Calculated properties

HSE06 run on vacancy-ordered double perovskite Rb2HfCl6 finished: calculated E_g = 5.4 eV
HSE06 run on Al2CTe (I-42d) finished: calculated E_g = 1.4 eV